First-principles data

Within r2SCAN+rVV10, a Ni atom (bonded to 4 C, and to 3 Ru of the surface) of intact adsorbed NiCp2 on Ru(0001)-p(2×2)-O (θ = 1/4, hcp sites) (adsorbed at a surface density of 0.99 × 10¹⁴ per cm²) (remark: partly dissociated, with a bond stretched by over 18%) is found to have a minimum Ni–C bond length of 2.11 angstrom, a distance from Ni to its farthest bonded C neighbor of 2.32 angstrom, a minimum adsorbate–substrate bond length d(Ni–Ru) of 2.44 angstrom, a longest Ni–Ru(surf) bond length of 2.60 angstrom and a vertical distance above the highest heavy atom of the adsorbate-free surface of 0.9 angstrom.